formula	case	functional	remark	result
interstitial boron impurity just beneath the (10-10) face of ruthenium	B in its lowest-energy position at 2.15–4.3 Å depth, 1.4 atoms nm⁻²	rev-vdW-DF2	-	height of B above the clean surface's top atoms -3.76 Å; distance from B to the nearest Ru 2.02 Å; Bader charge of B -0.01 e
atomic boron on the Si-terminated (112) face of tetragonal WSi2	B areal density 1.2 nm⁻², minimum-energy site	rev-vdW-DF2	metastable, as a structure with a displaced host atom lies lower	height of B above the clean surface's top atoms 0.58 Å; distance from B to the nearest Si 1.91 Å; distance from B to the nearest W 2.19 Å; Bader charge of B -1.22 e